Simulation summary

| crystal | space group | method | result |
|---|---|---|---|
| Ni9Ga2Al | P4/mmm | r2SCAN | interband ε2 (0.5 eV) 29; interband ε2 (0.75 eV) 53; interband ε2 (1 eV) 68; interband ε2 (1.25 eV) 53; interband ε2 (1.5 eV) 42; interband ε2 (2 eV) 23 |
| intermetallic SrLa3Ru | Pm-3m | r2SCAN | interband ε2 (0.5 eV) 77; interband ε2 (0.75 eV) 41; interband ε2 (1 eV) 31; interband ε2 (1.25 eV) 27; interband ε2 (1.5 eV) 18; interband ε2 (2 eV) 15 |
| CaIn2N2 (calcium indium nitride) | R-3m | r2SCAN | interband ε2 (0.5 eV) 8.4; interband ε2 (0.75 eV) 6.1; interband ε2 (1 eV) 5.2; interband ε2 (1.25 eV) 5.4; interband ε2 (1.5 eV) 6.5; interband ε2 (2 eV) 11 |
| Hf2ZrNi2Pd2P4 | Pm | r2SCAN | interband ε2 (3 eV) 14; interband ε2 (5 eV) 9.0 |
| SrMgPdGa2 | Imm2 | r2SCAN | interband ε2 (3 eV) 8.6; interband ε2 (5 eV) 4.1 |
| Sc3N2 (scandium nitride) | R-3m | r2SCAN | interband ε2 (0.5 eV) 5.3; interband ε2 (0.75 eV) 34; interband ε2 (1 eV) 22; interband ε2 (1.25 eV) 11; interband ε2 (1.5 eV) 10; interband ε2 (2 eV) 7.4 |
| intermetallic BaPd4Pt | Cmmm | r2SCAN | interband ε2 (3 eV) 11; interband ε2 (5 eV) 5.6 |
| Ca2Pd4GeSb3 | P-4m2 | r2SCAN | interband ε2 (3 eV) 6.5; interband ε2 (5 eV) 6.7 |